Calculated properties

(O2)_i in low-density a-InGaZnO4 (ρ = 5.24 g cm⁻³), void-adjacent site where it sits as triplet O2 in charge state 0, neither O bonded to a metal, EF at the CBM, relative to O2 gas; r2SCAN (remark: a learned potential made the glass; not checked against measurements, and a related check on crystals missed; without dispersion; one site in one model); charged-state formation energy (q = 0): -0.20 eV